Simulation summary

When (dimethylamino)dimethyl(3,3,3-trifluoropropyl)silane adsorbed on amorphous Al2O3 with 7.2 OH per nm² (1.11 nm² cell) is calculated with r²SCAN+rVV10 (remark: one patch of a glass that a learned potential made; the slab has a lower form), the shortest distance from the molecule's N to the surface's Al is 2.13 Å, the maximum Si-N bond strain in the molecule on adsorption is 6 % and the net molecular charge in the adsorbed state (Bader partitioning) is 0.00 e.